{"formula": "TiAl3-type InPd3", "xc": "vdW-DF", "volume [Å³/atom]": 17.5}
{"formula": "Nb3MoAs6", "sg": "Cm", "case": "at 12 GPa", "xc": "r²SCAN", "density of states within about 0.2 eV of the Fermi level [states/eV per atom]": 0.301}
{"formula": "TiTa2Si2C5", "sg": "P3m1, no. 156", "case": "P3m1 chemical order, 40% hetero-pairs", "xc": "HSE06", "remark": "doubtful: it includes the strain energy of another functional's geometry", "energy relative to the P3m1 order with 20% unlike pairs [meV/atom]": 37.74}
{"formula": "ZnPdSrAsSb", "sg": "P4/nmm, no. 129", "xc": "r²SCAN", "density of states within about 0.2 eV of the Fermi level [states/eV per atom]": 0.492}